Formula & System & Method & Remark & Common logarithm of the rate constant of the back reaction in s⁻¹ per site, at 300 °C and unit coverages \\
\hline
reaction Rh(Cp)* → Rh(cyclo[CCHCHCHCH])* + H* on Al/Rh-terminated RhAl(110) precovered with 2.0 Al(CH3) per nm² & 1.01 nm² surface supercell & harmonic transition-state theory on rev-vdW-DF2 & this method missed its lab check on clean surfaces' barriers; an adsorbed state may be short-lived & 7.8 \\
Al(C$_2$H$_5$)$_2$* + CuI* -> Al(C$_2$H$_5$)$_2$I* + Cu* on Al/Cu-terminated θ CuAl$_2$ (101) & - & harmonic transition-state theory on optB88-vdW//rev-vdW-DF2 & the same calculation in rev-vdW-DF2 missed its lab check on barriers; a bond is so stretched that an adsorbate may be little more than its pieces & 9.3 \\
the reaction Sc(Me-amd)Cp2* + H* → Sc(Me-amd)(Cp)* + CpH* on Sc/Si-terminated ScSi(010) (axes c < a < b) & Me-amd: N,N'-dimethylacetamidinate & harmonic transition-state theory on rev-vdW-DF2 & this method missed its lab check on barriers; the path may rise further; only an estimate, as no saddle converged & -4.5 \\
adsorbed HCl splitting into Cl* and H* on the Ni/Si-terminated NiSi (111) facet precovered with 6.9 Cl per nm² & 1.16 nm² surface supercell & harmonic transition-state theory on RPBE//rev-vdW-DF2 & the layer rearranges into a higher form than its reference, and a lower one may exist & 4.6 \\